compound; space group; system; method; hole conductivity effective mass (directional harmonic mean) [m0]; G_Hill [GPa]; E_Hill [GPa]; second-order elastic constant C11 [GPa]; second-order elastic constant C12 [GPa]; second-order elastic constant C13 [GPa]
YLuH2ClI3; P3m1, trigonal; (1,1) superlattice; rVV10; 1.343; 16.90; 42.79; 89.84; 25.46; 9.71